Computed values

Y₂AlInO₆ (space group Cm), (100) plane strained biaxially by -3% / HSE06 (remark: without LO-TO splitting) / highest phonon wavenumber at q = 0 (without LO–TO splitting) 795 cm⁻¹
Cs₂CaMgP₂ (space group P4̄m2) / r2SCAN / crystallographic density D_x 3.404 g cm⁻³ / ⟨d_NN⟩ 3.110 Å / cell parameter a 4.799 Å / lattice constant c 8.309 Å / P-site bond length averaged over the 4 nearest neighbours 2.787 Å